DFT results

Ti5SnC3S (R3m) | r2SCAN | theoretical E_gap: 0.00 eV
SrCo3Ru3As4 (P-6m2) | PBE | ρ: 8.83 g/cm^3 | E_compound − E_competing phases: 64 meV/atom | cohesive energy: 4.78 eV per atom | density of states at the Fermi energy: 0.67 per eV per atom
K4CuO4 (P-42_1c) | r2SCAN | heat of formation: -1.09 eV per atom
Tm2S3 (Fddd) | HSE06 | heat of formation: -2.31 eV per atom
Tl5Fe3O7 (P1) | r2SCAN | heat of formation: -1.15 eV per atom
BaLa2Zn3Sn3 (P6_3/mmc) | r2SCAN | ρ: 6.36 g/cm^3 | E_compound − E_competing phases: 26 meV/atom | cohesive energy: 3.38 eV per atom | density of states at the Fermi energy: 0.54 per eV per atom
RbCrS2 (R-3m) | r2SCAN+rVV10 (remark: the magnetic order is undecided) | net magnetization: 0.75 μ_B/atom
Fe3(PO4)2 (Pbca) | r2SCAN+U | theoretical min. direct gap: 2.87 eV
Li10Ni27Sn3O40 (P1) | r2SCAN+U (remark: the magnetic order is undecided) | magnetisation μ0M: 0.06 T | ferromagnetic stabilization energy relative to the lowest competing magnetic order: -32 meV per magnetic atom
CsPt2Zn2 (I4/mmm) | r2SCAN | average volume per atom: 21.5 Å³/atom
Nd2ZnGa (Fm-3m) | r2SCAN | E_compound − E_competing phases: 21 meV/atom | density of states at the Fermi energy: 0.81 per eV per atom
Rb4Mn3F11 (Cmmm) | r2SCAN+U | heat of formation: -3.00 eV per atom
Tl2Cd2Pt3S6 (R-3m) | r2SCAN+rVV10 | heat of formation: -0.58 eV per atom
In6TeO12 (R-3) | HSE06 | theoretical E_gap: 2.98 eV
ThPaC2 (I41/amd) | r2SCAN | shear modulus μ: 74 GPa | modulus of elasticity in tension: 191 GPa
NaLaCoWO6 (P2_1) | r2SCAN+U | maximum local magnetic moment: 2.61 μ_B | magnetisation μ0M: 0.00 T | ferromagnetic stabilization energy relative to the lowest competing magnetic order: -4 meV per magnetic atom